Calculated properties

With r2SCAN-L, we obtain for tetragonal Mg2ScAg [#123] (remark: doubtful: the cell and its end members may not have kept one structure) an energy relative to the composition-weighted average of MgSc and MgAg in their Pm-3m forms of 34.55 meV per atom. Calculations on cubic Mg4ScAg3 [#229] with DFT-r2SCAN (remark: doubtful: the cell and its end members may not have kept one structure) yield an energy relative to the composition-weighted average of MgSc and MgAg in their Pm-3m forms of 119.1 meV per atom.